[r2SCAN with HSE06 band edges] WBa2O3F4 (Cc), fluorine vacancy, crystallographic site 4a located at 0.32, 0.46, 0.06 (remark: further charges may be stable): (+1/0) thermodynamic transition level above the valence band edge = 4.23 eV, (+1/0) thermodynamic transition level below the conduction band edge = 1.06 eV
[HSE] Na3As-type rubidium antimonide, selenium-on-antimony substitution: (+1/0) thermodynamic transition level above the valence band edge = 0.63 eV, (+1/0) thermodynamic transition level below the conduction band edge = 0.02 eV
[r²SCAN] sinoite (disilicon dinitride oxide), complex formed by a boron-on-silicon substitution and a boron-on-silicon substitution (remark: the host may rearrange around B_Si–B_Si(0)): (0/-1) thermodynamic transition level above the valence band edge = 0.92 eV
[PBE0] fluorite calcium fluoride, complex formed by hydrogen at an interstitial site and a calcium vacancy: (0/-1) thermodynamic transition level above the valence band edge = 1.89 eV